Calculated properties

[optB88-vdW] monoclinic In5NAsP2Sb (Pm) (remark: doubtful: it includes the strain energy of another functional's geometry): energy of mixing ΔE_mix (reference states: In5NAs3Sb and In5NP3Sb, both in space group R3m) = 2.162 meV/atom
[HISS] orthorhombic NaO3 (Imm2), (100) surface plane, 9.3 Å film: calculated bandgap = 0.0 eV
[N12] pyrite-type PdN2 (Pa-3), Co substituting for Pd, 1 in 16 (remark: doubtful): ΔE_sub = 0.1 eV
[DFT (r2SCAN)] MgInBr3 (Pnma), neutral In-on-Mg antisite, 40-atom cell: total magnetic moment per cell = 1 Bohr magnetons, maximum atom-resolved spin moment = 0.378 Bohr magnetons
[DFT (r2SCAN)] monoclinic CoCrP2 (P21/m), (010) surface plane, 6.1 Å film: magnetization M = 0.5 μB per atom
[hybrid DFT (HSE06)] cubic LaIrGe (P213), (001) surface plane, 12.9 Å film: work function φ = 3.5 eV
[DFT-LDA] hexagonal Li2Ba2PSb (P-6m2), (11-20) surface plane, 7.0 Å film: electron affinity χ = 2.7 eV
[MACE-MPA-0 (machine-learned potential)] triclinic La3Pt3Ge (P-1), (010) surface plane, 10.9 Å film (remark: doubtful): γ_surf = 0.6 J m⁻²
[DFT (r2SCAN)] Pt3Al (P4/mbm): density of states N(E) averaged over approximately E_F ± 0.4 eV = 0.509 states/eV per atom
[r2SCAN+D3(BJ)-ATM] orthorhombic VAlF5 (Immm), (001) surface plane, 7.6 Å film: ionization potential = 6.9 eV
[PET-OMat-S (machine-learned potential)] hexagonal MgCuSb (P63mc), (10-10) surface plane, 11.2 Å film: γ_surf = 0.8 J m⁻²
[DD-r2SCANH] tetragonal GaAl7P8 (P-42m), silicon-for-aluminum substitution (site 2 of 4), 1 in 14: calculated widest band gap in the vicinity of the Fermi level = 1.999 eV, calculated ε(lowest unoccupied) − ε(highest occupied) = 0.000 eV
[EAM (force field)] monoclinic Fe2Co4Pd3Pt3 (Cm): θ_D from elastic constants = 306.9 K
[mBEEF] cubic GaAlGe (F-43m): calculated bandgap = 0.0 eV
[hybrid DFT (HSE06)] monoclinic RbCaBrI2 (P21/m), tellurium-for-bromine substitution, 1 in 6: calculated widest band gap in the vicinity of the Fermi level = 2.333 eV, calculated ε(lowest unoccupied) − ε(highest occupied) = 1.330 eV, total magnetic moment per cell = 1 Bohr magnetons
[DFT-LDA] orthorhombic Ba2Au5Ag5 (Pmmm): density of states N(E) averaged over approximately E_F ± 0.4 eV = 0.387 states/eV per atom
[HISS] IrB (P4/nmm), (100) surface, 12.8 Å film: calculated bandgap = 0.0 eV
[hybrid DFT (HSE06)] monoclinic LiMgFeO3 (C2): calculated widest band gap in the vicinity of the Fermi level = 3.516 eV, calculated ε(lowest unoccupied) − ε(highest occupied) = 3.516 eV, maximum atom-resolved spin moment = 4.142 Bohr magnetons
[PET-MAD-S 1.6 (machine-learned potential)] tetragonal TiTaWRu (P4mm), (110) surface plane, 17.7 Å film: γ_surf = 3.0 J m⁻²
[r2SCAN+D3(BJ)] BaAs2O6 (C2/c), Ge substituting for As (6-fold site), 1 in 8: calculated widest band gap in the vicinity of the Fermi level = 3.977 eV, calculated ε(lowest unoccupied) − ε(highest occupied) = 0.000 eV
[WC] monoclinic K2SnHfSe4 (P2/m), antimony-for-tin substitution, 1 in 4 (remark: doubtful: it includes the strain energy of another functional's geometry): ΔE_sub = 0.8 eV
[DFT (PBEsol)] Ti2Ta2Co (I4/mmm), neutral Co-on-Ta antisite, 25-atom cell: DOS spin polarization near E_F = -1.07 %, maximum atom-resolved spin moment = 0.380 Bohr magnetons
[DFT (r2SCAN)] monoclinic Au6Ag5Sn (C2/m): density of states N(E) averaged over approximately E_F ± 0.4 eV = 0.272 states/eV per atom
[DFT (PBEsol)] orthorhombic Zn2GaNO2 (Cmc21), (100) surface plane, 14.4 Å film: ionization potential = 5.7 eV